Computed values

Compound, System, Functional, Remark, s contribution to the local spin moment in the PAW sphere [electrons], p-orbital spin population in the atom's PAW sphere [electrons]
amorphous InGaZnO4 (cooled at 270 K/ps), "O atom (neighbours Ga at 2.07 Å (which has 5 O), In at 2.16 Å (6 O), In at 2.16 Å (6 O), In at 2.19 Å (4 O); 2.85 Å from the defect) at an O vacancy (charge +1; the missing O was bonded to 1 In and 2 Zn; nearest metals Zn at 1.7 Å, In at 1.9 Å, Zn at 2.3 Å, In at 3.3 Å and Zn at 3.3 Å)", HSE06 on r²SCAN geometries, a learned potential made the glass; it may ionize in a larger cell; this form is never the stable one in HSE06, 0.007, 0.044